Calculated properties

Within DFT-HSE06, ordered Cd$_{0.25}$Hg$_{0.25}$Zn$_{0.5}$S [Cm, #8] (under uniaxial strain of +0.75% in the [010] direction) is found to have a calculated smallest direct gap of 2.047 eV.
Within WC, CaPdZnGa [R3m] is found to have a calculated band gap of 0.00 eV.
HfPdAgGa [F$\bar{4}$3m, #216] was studied in DFT-r2SCAN, where its lowest optical phonon at the zone centre (negative if imaginary) equals 104.5 cm⁻¹.
Within DFT-HSE06, Mg$_{2}$CdO$_{3}$ [P$\bar{3}$m1, #164] (external pressure of 2 GPa) is found to have a volume of 10.4 Å³/atom.
Within GFN1-xTB (tight binding), ordered Ga$_{0.5}$Al$_{0.5}$P$_{0.75}$Sb$_{0.25}$ [R3m, #160] (remark: without LO-TO splitting) is found to have a top optical phonon of 453 cm-1.
Within PBEsol+DMFT, HfNbZn$_{2}$ [Fm$\bar{3}$m, #225] is found to have a largest lasting moment of a d shell in the paramagnet of 0.335 μB, a largest instantaneous moment of a d shell of 1.804 μB and a mass enhancement of the quasiparticles of 1.152.
ordered HfSnSe$_{1.5}$S$_{2.5}$ [Cm, #8] was studied in rVV10, where its mean electron mass equals 0.55 m_e.
BaSrTa4O12 [P2/m] was studied in r2SCAN+rVV10 (remark: doubtful: it includes the strain energy of another functional's geometry), where its energy of mixing from BaTa2O6 and SrTa2O6 in the Pbam structure equals 3.550 meV/atom.
Ti$_{4}$N$_{2}$PSe [P$\bar{6}$m2, #187] was studied in MACE-MPA-0 (machine-learned potential), where its volume equals 12.6 Å³/atom.
Within EAM (force field), TaMo3 [Immm] (+1.5% shear strain between [010] and [001]) is found to have an energy relative to the unstrained cell of 1.265 meV/atom and a shear stress of 1.674 GPa.
Within optB88-vdW, CsPdBr$_{3}$ [C2/m, #12] is found to have an energy of formation of -1.20 eV/atom.
Within optB88-vdW, Mo2VRh [P4/mmm] (on the lattice of Ta2VRh) is found to have a density of states within about 0.2 eV of the Fermi level of 1.161 states/eV per atom and a mean Fermi velocity of 2.894 10⁵ m/s.